Computed values

formula	space group	case	functional	remark	surface energy [J/m^2]
Mo2OF4	Cc	(11-1) surface	r2SCAN+U	-	0.9
CoMn3Ge	P213, no. 198	(211) facet	r2SCAN	-	1.7
ZnGa2S4	Fd-3m	(111) surface	PBEsol	may be polar	0.8
Ga2PtPd3Sc2	Pmc21, no. 26	(113) facet	r2SCAN	-	1.4
SnNiTa	F-43m, no. 216	(110) facet, no spin	r2SCAN	-	1.5
Cr4NbC2N	R-3m, no. 166	(01-18) facet	r2SCAN	-	1.6
FeMn4CoN4	Cmmm, no. 65	(100) facet	r2SCAN	-	0.9
CdSeO4 (cadmium selenate)	Cmcm, no. 63	(111) facet	r2SCAN+rVV10	-	0.6
RuGdO4	Pca21, no. 29	(010) facet	r2SCAN	-	1.3
Ag2BeSnSe4	I-4	(114) surface	r2SCAN+rVV10	-	0.6
NiCoB	P4/mbm, no. 127	(112) facet	r2SCAN	-	2.6
Zr2Nb4Mn7	R-3m	(11-23) surface	r2SCAN	-	2.2
PdFeKF6	I4/mmm, no. 139	(101) facet	r2SCAN+U	-	0.8
Mg2Si5N8	Cc, no. 9	(10-1) facet	r2SCAN	may be polar	2.4
cubic zirconium oxysulfide	-	(201) facet	r2SCAN+rVV10	-	1.3
Co3Fe	Immm, no. 71	(010) facet	r2SCAN	-	2.5
CuSnCl3	R-3c	(02-21) surface	r2SCAN+rVV10	-	0.2
LiIn4GeBi3	P-43m, no. 215	(211) facet	r2SCAN+rVV10	-	0.6
Sr2La2Mn3AlSi4B12	C2	(100) surface	r2SCAN	-	1.6
Mo4As3	C2/m	(10-1) surface	r2SCAN	-	1.1
rock-salt BaS	Fm-3m	(100) surface	r2SCAN	-	0.4
GaCu3Te4	I-42m, no. 121	(116) facet	r2SCAN+rVV10	-	0.6
GaTi4N3	P63/mmc	(10-11) surface	r2SCAN	-	2.1
Fe8Si	R-3, no. 148	(2-1-13) facet	r2SCAN	-	2.4